Computed values

With DFT-PBEsol, we obtain for the band of the rock of CH2 bonded to C and N (mixed with the rock of CH3 bonded to C; rock of CH3 bonded to N; the higher in wavenumber of 2 such; one mode per cell) at the reacting site before the step O-H* + (O)2Hf(NEtMe)2* → (O)3Hf(NEtMe)* + HNEtMe (earlier: Hf(NEtMe)4 binds at O-H and loses NEtMe as HNEtMe, then the grafted group loses NEtMe as HNEtMe to another O-H) on a-SiO₂ surface at a coverage of 4.1 OH/nm² (1.5 nm² cell) (remark: such values missed their lab check in r2SCAN+rVV10; one small patch, and a learned potential made the glass) a harm. freq. of 1110 1/cm.
Calculations on a C atom (bonded to 3 H and N; one of 6 alike) of intact adsorbed HfCp(NMe2)3 on HfO₂(001) (monoclinic, hydroxylated, bridging OH at 7.6 nm⁻²) (coverage 0.95 per nm²) with PBEsol ΔSCF on r2SCAN+rVV10 geometries (remark: not checked against measurements; partly dissociated, with a bond stretched by over 18%; at best metastable, as a reacted form is lower) yield a C 1s binding energy shift vs. C bound to 3 H and N in HfCp(NMe2)3 vapor of -0.53 eV.